First-principles data

We ran DFT (PBEsol) on the (100) surface of SnSe3 in P21/m (5.6 Å film) and found that its average nearest-neighbor distance ⟨d_NN⟩ is 2.459 Å, its height difference between the highest and lowest nuclei in the film is 2.997 Å and its minimum interatomic distance is 2.204 Å.
We ran r2SCAN meta-GGA on an orthorhombic GaIn4P4As(100) slab in Imm2, orthorhombic (film 8.2 angstroms in thickness) and found that its E_surf is 0.69 J/m2.